DFT results

MoAl2 (space group I4/mmm) / r2SCAN / minimum optical phonon frequency ω_min at the Γ point (imaginary modes negative) 251.0 cm-1
SnSi3 (space group P-4m2) / PET-OMAD-S (machine-learned potential) / minimum optical phonon frequency ω_min at the Γ point (imaginary modes negative) 84.23 cm-1